Q: What does MACE-MPA-0+D3(BJ) (machine-learned potential) give for Nb substituting for W in WMoS2Se2 (P-3m1) (1 in 6)?
A: The substitutional energy is -0.78 eV.

Q: What does PET-OMat-S (machine-learned potential) give for a germanium dopant on a gallium site (GeGa) (6-fold site) in ordered MgGa₁.₅Al₀.₅O₄ (Imm2) (1/6 substitution)?
A: The substitutional energy is 2.23 eV.